First-principles data

| Formula | Space group | Case | Method | Result |
|---|---|---|---|---|
| Mg2 N2 Ti1 | P-3m1 | - | anisotropic Eliashberg theory in r²SCAN | superconducting transition temperature from anisotropic Eliashberg theory in r2SCAN, including any correction for spin-orbit coupling 0.6 K |
| defect chalcopyrite zinc gallium telluride | I-4 | - | r²SCAN+rVV10 | magnetic moment per atom 0.00 μ_B/atom |
| CaLa2PtO6 | P21/c | - | r²SCAN | maximum directional lattice thermal conductivity at 300 K from the Boltzmann transport equation with r2SCAN 3.53 W/mK |
| In1 Ni1 Zr1 | P-62c | - | r²SCAN | magnetic moment per atom 0.00 μ_B/atom |
| Al1 In1 O3 | P63/mmc | - | r²SCAN+rVV10 | computed energy gap 3.04 eV |
| double perovskite Ba2ScTaO6 | Fm-3m | (210) surface | r²SCAN | surface energy 1.39 J/m² |
| Ca2 N4 Sr1 U1 | Fmm2 | (110) facet | r²SCAN | surface energy 1.55 J/m² |
| Hf1 O4 Zn2 | C2/m | - | derived from AMSET without the carriers' screening of phonons (r²SCAN's bands fitted to HSE06's, with spin-orbit coupling), and from the phonons' Boltzmann equation (r²SCAN) | peak n-type ZT at 900 K with the lattice thermal conductivity scaled from 300 K 0.0481 |